First-principles data

Q: What does r2SCAN meta-GGA give for hexagonal KAuI₂ in P6₃/mmc?
A: The mean electronic relative permittivity is 2.669, the long-wavelength refractive index (mean over directions) is 1.634 and the birefringence (extraordinary less ordinary index) is 0.365.

Task: estimate the DFT (PBEsol) result for ScTaO4 in P21/c.
Answer: static permittivity 53.8